First-principles data

compound  space group  case  functional  remark  result
stetindite (CeSiO4)  -  -  r2SCAN  -  ρ_calc 5.06 g/cm³; cohesive energy 6.68 eV per atom
ScZr3C3  P2/m  -  r²SCAN+rVV10, for its lowest face  -  surface energy γ 1.89 J/m^2; Φ 3.46 eV
calcium magnesium tin sulfide Ca2MgSn2S5  R-3m, no. 166  -  r²SCAN+rVV10  -  average volume per atom 23 Å3/atom
Pd2Cu3Hg2  Cmcm  -  r2SCAN  -  average volume per atom 15 Å3/atom
chromium iron silicide Cr17FeSi36  P4/mmm, no. 123  compare: mixture  RPBE against the same mixture relaxed again  -  energy above the competing-phase mixture (RPBE) 15 meV per atom
sodium calcium silver telluride NaCa4Ag2Te6  P-3m1, no. 164  -  r2SCAN  -  K0 34 GPa
KBaSnTaO6  F-43m, no. 216  -  HSE06  -  computed Eg^dir 5.31 eV; computed Eg (with SOC) 5.25 eV; ρ_calc 7.11 g/cm³; ΔE vs. competing phases -5 meV per atom
ruthenium gallium antimonide RuGa2Sb6  P-1, no. 2  -  r²SCAN+rVV10  -  net spin moment 0.0 μ_B/atom
Sc-Ni-Sn compound ScNi4Sn  F-43m, no. 216  (100)-oriented surface, without spin polarization  r2SCAN  -  workfunction 3.7 eV
Cd3Zn7Cl16  P-1  neutral Cd vacancy, Cd-rich  r²SCAN+rVV10  -  E_f 0.4 eV
bismuth ruthenium oxide BiRu2O6  P-31m, no. 162  -  r²SCAN+rVV10  -  average volume per atom 13 Å3/atom
BaSr5Al20Si4  P4/mmm  -  r2SCAN  -  heat of formation -0.3 eV per atom
palladium titanium oxide PdTi11O24  Pmmm, no. 47  -  r²SCAN+U  -  shear modulus of elasticity 115 GPa; Young's modulus 296 GPa
lead scandium hafnium oxide Pb2Sc4HfO12  P1, no. 1  -  r2SCAN  -  computed Eg^dir 2.41 eV
cadmium beryllium sulfide CdBeS2  Pna21, no. 33  Be-site Li  r²SCAN+rVV10, against HSE06's band edges  -  acceptor transition level of the dopant relative to the valence-band maximum 0.59 eV; deepest defect level measured from the nearest band edge 0.59 eV
Hg2Zn3GeP2Se4  P-4m2  -  r2SCAN  -  net spin moment 0.0 μ_B/atom
iridium lead tin germanide IrPbSnGe  P21/c, no. 14  -  r2SCAN  -  ρ_calc 11.02 g/cm³; ΔE vs. competing phases 132 meV per atom; cohesive energy 4.35 eV per atom; DOS(EF) 0.38 per eV per atom
lithium manganese oxide Li6MnO4  P42/nmc, no. 137  -  r²SCAN+U  -  computed Eg 3.3 eV
palladium boride Pd6B  C2/c, no. 15  -  r²SCAN+rVV10  -  K0 185 GPa
BiCu3Ni4O12  Im-3  neutral O vacancy  r²SCAN+rVV10  -  net moment change per monovacancy (ΔM_vac) 0.00 μ_B
Pd-Tl compound Pd5Tl3  Pbcm, no. 57  -  r2SCAN  -  net spin moment 0.0 μ_B/atom
Ba3SnO  P63/mmc  (21-31) surface  r²SCAN+rVV10  may be polar  surface energy γ 0.7 J/m^2
silver gold fluoride Ag2AuF  R3m, no. 160  -  r2SCAN  -  ρ_calc 11.56 g/cm³; ΔE vs. competing phases 107 meV per atom
copper aluminum oxide CuAl5O8  F-43m, no. 216  -  r2SCAN  -  ρ_calc 4.20 g/cm³; ΔE vs. competing phases 115 meV per atom; cohesive energy 6.09 eV per atom